According to HSE, Rh on Hf's site in monoclinic HfO2 (P21/c) (charge +1, spin 1, about C1 symmetry, nucleus: O with 1 Rh at 2.09 Å and 3 Hf at 2.17 to 2.30 Å, 2.09 Å from the atom with the most spin) has a principal ¹⁷O hyperfine value (smallest in size) of -0.52 MHz, a principal ¹⁷O hyperfine value (middle in size) of 0.78 MHz, a principal ¹⁷O hyperfine value (largest in size) of -7.90 MHz and a core-polarization part of the isotropic ¹⁷O hyperfine coupling of 1.12 MHz.